Calculated properties

LDA on PBEsol geometries run on NiSi (space group Pnma, orthorhombic), nitrogen atoms inserted at random interstitial positions, 6.2 per 100 lattice sites (remark: a cell changed shape, which a film might not allow) finished: electronic density of states at the Fermi energy, N(EF) = 0.32 states/(eV atom)
PBEsol + non-self-consistent spin-orbit coupling on rescaled r2SCAN geometries run on Ir (space group Fm3̄m, cubic), freestanding (100) thin film (t = 1.16 nm), 6 atomic layers, with 6.7 O atoms/nm² adsorbed in an ordered layer on the top face finished: DOS at EF per conductor atom = 1.08 states/(eV atom)
r2SCAN on PBEsol geometries run on Mo₃Si (space group Pm3̄n, cubic), Si lattice sites left vacant at random, 12.0 per 100 lattice sites, or 48% of the Si sites finished: electronic density of states at the Fermi energy, N(EF) = 0.65 states/(eV atom)
r2SCAN meta-GGA run on Al₃Sc (space group Pm3̄m, cubic), freestanding (110) thin film (t = 1.88 nm), 13 atomic layers, both faces Al-terminated finished: electronic density of states at the Fermi energy, N(EF) = 0.414 states/(eV atom)
LDA on PBEsol geometries run on HfN (space group Fm3̄m, cubic), N lattice sites left vacant at random, 12.0 per 100 lattice sites, or 24% of the N sites finished: electronic density of states at the Fermi energy, N(EF) = 0.37 states/(eV atom)
r2SCAN meta-GGA run on CuAl₂ (space group I4/mcm, tetragonal), freestanding [110]-oriented nanowire, 1.48 nm in diameter,, 102 atoms per repeat, as Al68Cu34 finished: electronic density of states at the Fermi energy, N(EF) = 0.410 states/(eV atom)
PBEsol + non-self-consistent spin-orbit coupling on rescaled r2SCAN geometries run on MoP (space group P6̄m2, hexagonal), freestanding (112̄0) thin film (t = 1.13 nm), 7 atomic layers (remark: functionals differ widely on its moments) finished: electronic density of states at the Fermi energy, N(EF) = 0.724 states/(eV atom)
RPBE on rescaled r2SCAN geometries run on RuAl (space group Pm-3m), free-standing 0.78 nm thick (111) film, 9 atomic layers, both faces Al-terminated, with 6.5 F atoms/nm² adsorbed in an ordered layer on the top face finished: DOS at EF per conductor atom = 0.631 states/(eV atom)
GGA-PBEsol run on TiN (space group Fm3̄m, cubic), Ti lattice sites left vacant at random, 2.9 per 100 lattice sites, or 6% of the Ti sites finished: electronic density of states at the Fermi energy, N(EF) = 0.37 states/(eV atom)
r2SCAN on PBEsol geometries run on ZrSi₂ (space group Cmcm, orthorhombic), atomic site-swapping disorder, long-range order parameter 0.89, where 1 is ordered and 0 random finished: electronic density of states at the Fermi energy, N(EF) = 0.25 states/(eV atom), energy per atom relative to the perfect crystal = 0.137 eV/atom
RPBE on rescaled r2SCAN geometries run on Al (space group Fm3̄m, cubic), freestanding [111]-oriented nanowire, 0.45 nm in diameter,, 7 atoms per repeat finished: electronic density of states at the Fermi energy, N(EF) = 0.227 states/(eV atom)
RPBE on rescaled r2SCAN geometries run on TaAs (space group I41md), free-standing 1.8 nm thick (112) film, 16 atomic layers, unlike faces with the top one Ta-terminated (remark: functionals differ widely on its moments) finished: electronic density of states at the Fermi energy, N(EF) = 0.498 states/(eV atom)
LDA on PBEsol geometries run on NiSi₂ (space group Fm3̄m, cubic), boron atoms randomly occupying silicon lattice sites, 2.9 per 100 lattice sites, or 4% of the Si sites finished: electronic density of states at the Fermi energy, N(EF) = 0.25 states/(eV atom)
r2SCAN meta-GGA run on Ag (space group Fm3̄m, cubic), freestanding (110) thin film (t = 0.44 nm), 3 atomic layers finished: electronic density of states at the Fermi energy, N(EF) = 0.292 states/(eV atom)
GGA-PBEsol run on Al2Lu (space group Fd-3m), randomly placed Al atoms on Lu sites, 5.9 per 100 lattice sites, or 18% of the Lu sites finished: electronic density of states at the Fermi energy, N(EF) = 0.55 states/(eV atom)
GGA-PBEsol run on RhAl (space group Pm3̄m, cubic), aluminum atoms randomly occupying rhodium lattice sites, 6.1 per 100 lattice sites, or 12% of the Rh sites finished: electronic density of states at the Fermi energy, N(EF) = 0.39 states/(eV atom)
LDA on PBEsol geometries run on Cu (space group Fm3̄m, cubic), carbon atoms inserted at random interstitial positions, 2.9 per 100 lattice sites finished: electronic density of states at the Fermi energy, N(EF) = 0.31 states/(eV atom)
r2SCAN meta-GGA run on CoSi2 (space group Fm-3m), free-standing 0.85 nm diameter [100] nanowire, 24 atoms per repeat, as Co8Si16 (remark: magnetic here, unlike the bulk, perhaps spuriously; functionals differ widely on its moments; a lower magnetic state may have been missed) finished: electronic density of states at the Fermi energy, N(EF) = 0.250 states/(eV atom)
r2SCAN meta-GGA run on TaN (space group P6̄m2, hexagonal), freestanding [0001]-oriented nanowire, 1.07 nm in diameter,, 24 atoms per repeat, as Ta12N12 (remark: magnetic here, unlike the bulk, perhaps spuriously; functionals differ widely on its moments) finished: electronic density of states at the Fermi energy, N(EF) = 0.279 states/(eV atom)
r2SCAN on rescaled PBEsol geometries run on Pt (space group Fm3̄m, cubic), freestanding [100]-oriented nanowire, 0.63 nm in diameter,, 8 atoms per repeat finished: electronic density of states at the Fermi energy, N(EF) = 2.03 states/(eV atom)
r2SCAN meta-GGA run on IrAl (space group Pm-3m), free-standing 1.33 nm diameter [111] nanowire, 54 atoms per repeat, as Al27Ir27 (remark: magnetic here, unlike the bulk, perhaps spuriously; functionals differ widely on its moments; its moments gain little, and may vanish with more k-points) finished: electronic density of states at the Fermi energy, N(EF) = 0.517 states/(eV atom)
RPBE on rescaled r2SCAN geometries run on W (space group Im-3m), free-standing 0.45 nm thick (110) film, 2 atomic layers finished: electronic density of states at the Fermi energy, N(EF) = 0.959 states/(eV atom)
PBEsol on rescaled r2SCAN geometries run on Rh (space group Fm3̄m, cubic), freestanding (111) thin film (t = 1.76 nm), 8 atomic layers, with 8 H atoms/nm² adsorbed in an ordered layer on the top face (remark: functionals differ widely on its moments) finished: DOS at EF per conductor atom = 1.38 states/(eV atom)
RPBE on rescaled r2SCAN geometries run on Ru (space group P63/mmc), free-standing 2.99 nm thick (0001) film, 14 atomic layers finished: electronic density of states at the Fermi energy, N(EF) = 1.01 states/(eV atom)